Cs2Ce2HfS6 (C2/m) | r2SCAN+rVV10 shifted to the HSE06 gap | direct absorption edge (α = 1 μm⁻¹) 2.94 eV | calculated energy difference ΔE (absorption onset minus band gap) 0.16 eV | direct absorption edge (α = 10 μm⁻¹) 5.27 eV | coefficient of direct absorption for 589 nm light 0.00 per μm | ideal solar cell efficiency η (thickness L = 0.5 μm, direct absorption) 4.7 %
CeNa3I6 (C2) | r2SCAN+U shifted to the HSE06 gap | direct absorption edge (α = 1 μm⁻¹) 4.99 eV | calculated energy difference ΔE (absorption onset minus band gap) 0.69 eV | direct absorption edge (α = 10 μm⁻¹) 5.97 eV | coefficient of direct absorption for 589 nm light 0.00 per μm | ideal solar cell efficiency η (thickness L = 0.5 μm, direct absorption) 0.0 %
Tl2CoBr2F2 (C2/m) | r2SCAN+U+rVV10 shifted to the HSE06 gap | direct absorption edge (α = 1 μm⁻¹) 4.25 eV | calculated energy difference ΔE (absorption onset minus band gap) 0.34 eV | direct absorption edge (α = 10 μm⁻¹) 4.85 eV | coefficient of direct absorption for 589 nm light 0.00 per μm | ideal solar cell efficiency η (thickness L = 0.5 μm, direct absorption) 0.0 %
VDyO3 (P21/c) | r2SCAN+U shifted to the HSE06 gap (remark: 4f levels left out) | direct absorption edge (α = 1 μm⁻¹) 2.99 eV | calculated energy difference ΔE (absorption onset minus band gap) 0.20 eV | direct absorption edge (α = 10 μm⁻¹) 3.08 eV | coefficient of direct absorption for 589 nm light 0.00 per μm | ideal solar cell efficiency η (thickness L = 0.5 μm, direct absorption) 4.1 %
Cs2BiF6 (Fm-3m) | r2SCAN shifted to the HSE06 gap | direct absorption edge (α = 1 μm⁻¹) 1.66 eV | calculated energy difference ΔE (absorption onset minus band gap) 0.17 eV | direct absorption edge (α = 10 μm⁻¹) 1.66 eV
KRb2F6 (Amm2) | r2SCAN shifted to the HSE06 gap | direct absorption edge (α = 1 μm⁻¹) 4.25 eV | calculated energy difference ΔE (absorption onset minus band gap) 0.02 eV | direct absorption edge (α = 10 μm⁻¹) 4.25 eV | coefficient of direct absorption for 589 nm light 0.00 per μm | ideal solar cell efficiency η (thickness L = 0.5 μm, direct absorption) 0.0 %
TiAgTlF6 (P3) | r2SCAN shifted to the HSE06 gap | direct absorption edge (α = 1 μm⁻¹) 4.82 eV | calculated energy difference ΔE (absorption onset minus band gap) 0.13 eV | direct absorption edge (α = 10 μm⁻¹) 4.85 eV | coefficient of direct absorption for 589 nm light 0.00 per μm | ideal solar cell efficiency η (thickness L = 0.5 μm, direct absorption) 0.0 %
CaAg2F6 (P-1) | r2SCAN+rVV10 shifted to the HSE06 gap | direct absorption edge (α = 1 μm⁻¹) 2.94 eV | calculated energy difference ΔE (absorption onset minus band gap) 0.09 eV | direct absorption edge (α = 10 μm⁻¹) 3.00 eV | coefficient of direct absorption for 589 nm light 0.00 per μm | ideal solar cell efficiency η (thickness L = 0.5 μm, direct absorption) 5.2 %
CuO2F2 (C2/m) | r2SCAN+rVV10 shifted to the HSE06 gap | direct absorption edge (α = 1 μm⁻¹) 3.84 eV | calculated energy difference ΔE (absorption onset minus band gap) 0.04 eV | direct absorption edge (α = 10 μm⁻¹) 4.38 eV | coefficient of direct absorption for 589 nm light 0.00 per μm | ideal solar cell efficiency η (thickness L = 0.5 μm, direct absorption) 0.2 %
CoEuF6 (P-1) | r2SCAN+U shifted to the HSE06 gap | direct absorption edge (α = 1 μm⁻¹) 4.27 eV | calculated energy difference ΔE (absorption onset minus band gap) 0.08 eV | direct absorption edge (α = 10 μm⁻¹) 5.11 eV | coefficient of direct absorption for 589 nm light 0.00 per μm | ideal solar cell efficiency η (thickness L = 0.5 μm, direct absorption) 0.0 %